Calculated properties

Q: What does transition-state theory on optB88-vdW//r²SCAN+rVV10 (no better than guessing on published processes) give for the initial uptake of bis(ethylcyclopentadienyl)ruthenium with no inhibitor on Ru(0001), with a quarter layer of O in hcp hollows (2×2) versus methylated amorphous SiO2 (a model of SiOCH), with 2.8 Si-CH3 and 1.4 OH per nm² (partial pressure of the precursor: 10 Pa) (remark: r2SCAN+rVV10 missed its lab check on sticking probabilities; first steps on ideal surfaces, not a film's selectivity; one patch of a glass that a learned potential made; the limits are for a further step that takes 1 s or no time; the slab may have a lower form; this approach missed its lab check on selectivity; uptake on O-covered Ru may be too high; uptake on SiOCH may be too high)?
A: The lower limit of log10 of the uptake rate on O-covered Ru over that on SiOCH (150 °C) is 14.4 and the upper limit of log10 of the uptake rate on O-covered Ru over that on SiOCH (150 °C) is 18.1.